DFT results

I4/mmm WSi2(001) on I41/a NbO2(101) by r2SCAN+rVV10 with HSE06 band edges (remark: this method failed a lab check: a barrier's change between two metals on one substrate) => n-type SBH 0.46 eV, p-type SBH 1.06 eV